DFT results

SrPbHfTiO$_6$ in Pmm2, #25, -3.6% uniaxial strain along [100]; PBE; CBM effective mass: 0.85 mₑ
Ge$_2$N$_2$O in Cc, #9, +1% uniaxial strain along [010]; optB86b-vdW; CBM effective mass: 0.31 mₑ
TiSiO$_4$ in P2/c, #13, at 16 GPa; PBEsol; CBM effective mass: 2.14 mₑ
SrCaZr$_2$O$_6$ in Imm2, #44; r2SCAN+rVV10; CBM effective mass: 0.73 mₑ
ordered AlP$_{0.2}$As$_{0.8}$ in R3m, #160, +1% biaxial strain in the (0001) plane; PBEsol; CBM effective mass: 0.32 mₑ
BaSrZr$_2$O$_6$ in P4/mmm, #123, +5.4% shear strain between [100] and [001]; optB88-vdW; CBM effective mass: 0.47 mₑ
SnZnO$_2$ in P4/nmm, #129; PBEsol+D3(BJ); CBM effective mass: 0.37 mₑ
ZnAl2ZrN4 in Pm, at 6 GPa; PBEsol; CBM effective mass: 0.37 mₑ
CsPb2Cl5 in I4/mcm; LDA (remark: doubtful: the result may have an error that comes from the set-up or the analysis); CBM effective mass: 0.60 mₑ
ordered Mg$_{0.5}$Hg$_{0.5}$Se in Pm, #6, +0.5% biaxial strain in the (001) plane; PBEsol; CBM effective mass: 0.07 mₑ
LiBiZr$_2$O$_6$ in P4/mmm, #123; PBEsol; CBM effective mass: 0.44 mₑ
ordered MoS$_{0.5}$Se$_{1.5}$ in P-6m2, #187, +0.75% biaxial strain in the (0001) plane; PBE+D3(BJ); CBM effective mass: 0.71 mₑ